With B3LYP-D4/C-PCM with no outer waters, we obtain for aqueous [In(C3H2O4)3]³⁻ (octahedral, singlet, ligand bound by 6 carboxyl O; ligand, in any protonation state: malonate) a shortest In–O bond distance to the ligand's carboxyl O of 2.171 Å and a longest In–O(carboxyl) bond length of 2.178 Å.